According to scalar-relativistic r2SCAN, an isolated pair of neutral Co and Ag atoms (lowest electronic state found, spin-unrestricted) has a 2M_S at R = 1.6 Å of 2, a 2M_S at R = 1.8 Å of 2, a 2M_S at R = 2 Å of 2 and a 2M_S at R = 2.2 Å of 2.
According to scalar-relativistic r2SCAN, a neutral O atom interacting with a neutral Ar atom in vacuum (lowest electronic state found, spin-unrestricted) has a 2M_S at R = 0.8 Å of 0.00, a 2M_S at R = 0.9 Å of 0.00, a 2M_S at R = 1 Å of 0.00, a 2M_S at R = 1.1 Å of 0.00, a 2M_S at R = 1.2 Å of 0.00 and a 2M_S at R = 1.3 Å of 0.00.
At the scalar-relativistic r2SCAN level, a neutral He atom interacting with a neutral Ta atom in vacuum (lowest electronic state found, spin-unrestricted) shows a 2M_S at R = 1.4 Å of 3, a 2M_S at R = 1.5 Å of 3, a 2M_S at R = 1.6 Å of 5, a 2M_S at R = 1.8 Å of 5, a 2M_S at R = 2 Å of 3 and a 2M_S at R = 2.2 Å of 3.
According to scalar-relativistic r2SCAN, a neutral Na atom interacting with a neutral Cl atom in vacuum (lowest electronic state found, spin-unrestricted) has a 2M_S at R = 1.4 Å of 0.00, a 2M_S at R = 1.5 Å of 0.00, a 2M_S at R = 1.6 Å of 0.00, a 2M_S at R = 1.8 Å of 0.00 and a 2M_S at R = 2 Å of 0.00.
According to scalar-relativistic r2SCAN, an isolated pair of neutral F and Cu atoms (lowest electronic state found, spin-unrestricted) has a 2M_S at R = 0.15 Å of 0.00, a 2M_S at R = 0.2 Å of 0.00, a 2M_S at R = 0.25 Å of 0.00, a 2M_S at R = 0.3 Å of 0.00, a 2M_S at R = 0.35 Å of 0.00 and a 2M_S at R = 0.4 Å of 0.00.
According to scalar-relativistic r2SCAN, a neutral N atom interacting with a neutral Sc atom in vacuum (lowest electronic state found, spin-unrestricted) (remark: the basis may hold a barely bound electron too tightly; spin-contaminated, so the true ground state's may differ) has a 2M_S at R = 0.5 Å of 0.00.
At the scalar-relativistic MP2 level, an isolated pair of neutral Ni and Pb atoms (lowest electronic state found, spin-unrestricted) (remark: less sure, as one determinant describes the pair poorly; unlike r2SCAN's) shows a 2M_S at R = 1.2 Å of 0.00, a 2M_S at R = 1.4 Å of 0.00 and a 2M_S at R = 2.2 Å of 2.
At the scalar-relativistic MP2 level, an isolated pair of neutral Sc and Te atoms (lowest electronic state found, spin-unrestricted) (remark: unlike r2SCAN's) shows a 2M_S at R = 1.5 Å of 1.
According to scalar-relativistic r2SCAN, a neutral Ti atom interacting with a neutral Co atom in vacuum (lowest electronic state found, spin-unrestricted) has a 2M_S at R = 0.5 Å of 1, a 2M_S at R = 0.6 Å of 1, a 2M_S at R = 0.7 Å of 1, a 2M_S at R = 0.8 Å of 1, a 2M_S at R = 0.9 Å of 1 and a 2M_S at R = 1 Å of 1.
At the scalar-relativistic r2SCAN level, a neutral Be atom interacting with a neutral Ru atom in vacuum (lowest electronic state found, spin-unrestricted) (remark: spin-contaminated, so the true ground state's may differ) shows a 2M_S at R = 1.5 Å of 2, a 2M_S at R = 1.6 Å of 2 and a 2M_S at R = 1.8 Å of 2.
According to scalar-relativistic ωB97M-V, an isolated pair of neutral Rh atoms (lowest electronic state found, spin-unrestricted) (remark: unlike r2SCAN's) has a 2M_S at R = 1.2 Å of 0.00 and a 2M_S at R = 1.3 Å of 0.00.
At the scalar-relativistic CCSD(T) level, an isolated pair of neutral Cr and Xe atoms (lowest electronic state found, spin-unrestricted) (remark: unlike r2SCAN's) shows a 2M_S at R = 2 Å of 4.